Task: estimate the an index that was given by hand result for the Mg-Ni-Sn compound Mg2Ni2Sn (P4/mbm) (gap: HSE06) (remark: with an index that was given by hand).
Answer: best focus (BF) difference between two pitches on the photomask 15.2 nm, film thickness required to reach an optical density of 3 at 193 nm 65 nm, dense-line contrast of the mask 93.3 %, refractive index n of the film at 193 nm 0.87 and 193 nm k value of the film 1.76

Q: What does r2SCAN+DMFT at 600 K with J = 1.15 eV and a fixed double counting give for L12 Fe3Ni (Pm-3m) (j: 1.15, double counting: fixed, bands: r2scan, kelvin: 600)?
A: The resistivity change with the assumed scattering rate scaled by 0.1 is 3 %, the DMFT-calculated S²/ρ in the PM phase at 600 K is 0.0 μW/(cm K²) and the κ_e(600 K) from paramagnetic DMFT is 13.8 W/mK.

Q: What does r2SCAN give for the tungsten silicide W2Si (I4/mcm)?
A: The formation energy is -0.13 eV per atom.

Q: What does r2SCAN give for the calcium copper arsenide Ca2Cu6As5 (I4/mmm)?
A: The formation energy is -0.43 eV per atom.

Q: What does r2SCAN+rVV10 give for TaBSe (R-3m)?
A: The mass density is 9.95 g/cm³, the signed distance to the hull of all other phases (positive above) is -34 meV/atom, the cohesive energy is 6.62 eV per atom and the density of states at the Fermi energy is 0.16 per eV per atom.

Q: What does r2SCAN give for ScInTe3 (Pnma)?
A: The shear modulus of elasticity is 12 GPa and the Young modulus is 29 GPa.

Q: What does r2SCAN+rVV10 give for KCu2TaSe4 (Ama2) (remark: without LO-TO splitting)?
A: The ω_max(Γ) is 293 cm-1.

Q: What does r2SCAN give for the strontium tantalum nitride Sr2TaN3 (C2/c)?
A: The mass density is 6.20 g/cm³, the signed distance to the hull of all other phases (positive above) is -156 meV/atom and the cohesive energy is 5.68 eV per atom.

Task: estimate the HSE06+D3 result for CeSCl (Pbca).
Answer: mean atomic volume 26.1 A^3/atom

Task: estimate the HSE06 with spin-orbit coupling where it matters, at 300 K result for GaSe2 (P-1).
Answer: m*_DOS,h (HSE06) 4.07 m_0

Q: What does r2SCAN give for the Hf2AsTe2 (0001) surface (R-3m)?
A: The work function is 4.84 eV.

Task: estimate the HSE06 result for Hf7TiO16 (P-1).
Answer: calculated band gap E_g 4.57 eV

Task: estimate the r2SCAN result for the hafnium zirconium oxide HfZr2O (Pnna).
Answer: shear modulus of elasticity 78 GPa and Young modulus 198 GPa

Task: estimate the TASK result for the magnesium zinc selenide MgZn4Se5 (I-4).
Answer: calculated TASK lowest direct band gap minus fundamental band gap 0.00 eV

Q: What does the Boltzmann equation for a metal (r2SCAN, scaled by Ziman's formula, with PBEsol's spin-orbit correction) give for the sodium zirconium telluride NaZr3Te6 (P-31m) (spin-orbit: if heavy)?
A: The electrical resistivity due to phonon scattering at 77 K in the Ziman approximation, using r2SCAN with any correction for spin-orbit interaction is 19.09 μΩ-cm.

Q: What does r2SCAN+rVV10 give for Th5As4Te (C2/m)?
A: The shear modulus of elasticity is 44 GPa and the Young modulus is 116 GPa.